Simulation summary

Crystal, Symmetry, Case, Theory, Mean outward shift of the defect site's first shell of neighbours [Å], Largest shift of a host atom [Å]
ordered InP0.125As0.75Sb0.125, Pmm2, "neutral V_In (next to 2 As, 1 P and 1 Sb), 32-atom cell", r²SCAN, -0.650, 2.355